Calculated properties

Li in Im-3m, #229, started as I-43d by PBEsol → electronic density of states near the Fermi level (within about 0.4 eV) 0.474 states/eV per atom, energy relative to bcc 0.00 meV/atom
Ta in Im-3m by rev-vdW-DF2 → electronic density of states near the Fermi level (within about 0.4 eV) 1.362 states/eV per atom